First-principles data

crystal  system  functional  remark  result
face-centered cubic iridium  diffusion of Ir-site Pd via Ir vacancies, path: the lowest for long-range travel  RPBE  the same calculation in PBEsol missed its lab check  lowest eigenvalue of the saddle-point elastic dipole tensor relative to the orientation-averaged ground state (positive for lattice expansion) -1.4 eV; middle principal value of the elastic dipole difference between the transition state and the orientational average of the ground state, positive for expansion 5.5 eV; ΔP_max, largest principal elastic dipole of the transition state after subtracting the orientation-averaged ground-state dipole (positive for dilatation of the crystal) 18.7 eV
Cl occupying the oxygen site in a-InGaZnO4 cooled from the melt at 3 K/ps  first shell of the O site before the defect is introduced: Ga at 1.84 Å, In at 2.06 and 2.12 Å  HISS  a learned potential made the glass; not checked against measurements; one site in one model  ΔE_rxn of O vacancy filling (½Cl2 reference, charge 0 → +1, EF = EC, negative when favored) -1.28 eV; ΔE_rxn of O vacancy filling (½Cl2 reference, charge +2 → +1, EF = EC, negative when favored) -2.25 eV
a-SiN:H ([H] = 20 at.%, cell composition Si44N62H26)  one CO molecule, at rest in the deepest energy well of a single cell, centered 2.07 Å from the closest atom of the undisturbed matrix, with a closest contact of 2.00 Å between C and H  r2SCAN+rVV10  the glass is a bond-switching model; for the intact gas, which may also react with the glass  highest harmonic frequency of the guest (host atoms fixed) 2130 cm^-1; ω_harm of the guest (2nd highest mode, fixed host) 280 cm^-1; 3rd highest guest harmonic frequency in the frozen-host approximation 210 cm^-1; ω_harm of the guest (4th highest mode, fixed host) 190 cm^-1; ω_harm of the guest (5th highest mode, fixed host) 150 cm^-1; ω_harm of the guest (6th highest mode, fixed host) 80 cm^-1
electron ionization of gaseous AsH(NH2) with neutral loss of AsH to leave NH2⁺ and 2 free electrons  -  PBE0-D3(BJ)//ωB97X-D3(BJ)  not checked against measurements  thermodynamic energy threshold E_thr at 0 K 13.83 eV
amorphous GaZnO_x (Ga/Zn = 1/5)  O atom (bonded to 1 Ga and 3 Zn; 2.97 Å from the defect) at interstitial H (charge +1; as a hydroxyl; nearest metals Zn at 2.4 Å, Zn at 2.6 Å, Zn at 2.6 Å, Zn at 3.0 Å and Ga at 3.0 Å)  r²SCAN  not checked against measurements; a learned potential made the glass; without the cell's charged background, about 0.2 eV higher per unit of positive charge; with the core hole its sign may differ  O 1s binding energy shift without final-state effects, relative to the O average in the defect-free film 0.76 eV; initial-state oxygen 1s core-electron binding energy minus that of the same atom without the defect 0.21 eV
t-HfO2 (110) slab in vacuum (P42/nmc, 7 cation layers)  orientation given in the axes of a 3.6 × 3.6 × 5.2 Å cell, both faces clean, constrained to its original symmetry  PBEsol on r2SCAN+rVV10 geometries  not checked against measurements  bulk energy difference ΔE, parent phase minus monoclinic (P21/c) phase 134.8 meV per cation
ZnO(0001) (wurtzite, hydroxylated, 5.6 bridging OH/nm²)  surface O atom (bonded to 2 H and Zn; donating an H bond to F, donating an H bond to O; 0.6 Å above the adsorbate-free surface's top heavy atom) beside reacted HF (split into F (on Zn) and H (on O)), surface coverage 0.92 nm⁻²  HSE06 ΔSCF on r2SCAN+rVV10 geometries  its lab check passed, but had no case like this; the slab has an unscreened polarization field; the slab's own field lowers the top's lines by roughly 0.2 eV against the substrate's; other products may be lower  O 1s binding energy (referenced to the vacuum level of the adsorbate-free surface, calibrated to one measured line) 535.83 eV; binding energy offset of the oxygen 1s photoemission peak from the substrate's own peak 2.71 eV
Y- and Ta-codoped o-ZrO2 (Pca2₁), Y at 6.25% and Ta at 6.25% of the cation sublattice  (001) film, 0% biaxial strain, Zr28Y2Ta2O64 SQS cell, homogeneous polarization switching via Pbcm with O crossing the cation planes  DFT-LDA  the same calculation in r2SCAN+rVV10 missed its lab check; real films switch at far lower fields  intrinsic switching field from the maximum slope of the energy path, forward 14.9 MV/cm; intrinsic coercive field from max. dE/dP along the path, backward switching 15.2 MV/cm
the asymmetric 30° grain boundary (-1 -5 7)/(1 -7 5) in C54 TiSi2  with a the shortest axis and c the longest  PBEsol + Landauer transport  the same calculation in r2SCAN missed its lab check on pure metals' clean boundaries  area-normalized resistance 2.03 fΩ m²; average reflection probability R 55.3 %; conductance per area from the Landauer formula 0.2728 ×10¹⁵ S/m²
clean Cu2O(111) slab  ligand transfer O* + SF4 → O-SF3* + F*, which hands F to a top Cu atom (originally bonded to 1 O), 1.24 nm^2 surface supercell  RPBE//r2SCAN+rVV10  not checked against measurements; a barrierless path may exist; its electronic state is in doubt; much of the barrier may be the way back from a partly reacted state; other bonds change too  Ea,rev 2.02 eV
wurtzite Ga0.75Sc0.25N with La on 4.17% of the cation sites  stress-free, one quasi-random Ga34Sc12La2N48 cell, uniform polarization reversal through the layered hexagonal structure  DFT-LDA  not checked against measurements  polarization switching barrier 247.1 meV per formula unit; end-point energy difference of the switching path (final minus initial) at fixed dopant arrangement 7.0 meV per formula unit; c-axis spontaneous polarization, half the polarization change on switching 119.2 μC/cm2
hydrolytic Si–O cleavage facilitated by aqueous ethylenediamine in a SiF3-OSiH3 cluster representing SiO2  +3 explicit H2O, 1 M etchant, associative route, 2nd alternative to the lowest route found  ωB97M-V/C-PCM//B3LYP-D4  this method missed its lab check; rough, as a constrained structure stands in for a saddle  Gibbs energy of activation at 25 °C taken as the largest increase from the reactants or any preceding minimum 64.7 kJ mol⁻¹